Calculations on a hole in rutile SnO$_{2}$ under strains of 0% and +2.5% with PBEsol with a tuned U yield a self-trapping energy of 0.186 eV, a hopping barrier of 0.392 eV and an optical depth of 1.54 eV.
Calculations on an excess hole in strained MgO (ε = −2%, −2%) with PBEsol+U yield a self-trapping energy of 0.0757 eV, a hopping barrier of 0.321 eV and an optical depth of 1.63 eV.
Calculations on a hole polaron in corundum Ga$_{2}$O$_{3}$ strained by 0% and −1.2% with PBEsol+U yield a self-trapping energy of 0.985 eV, a hopping barrier of 0.498 eV and an optical depth of 2.68 eV.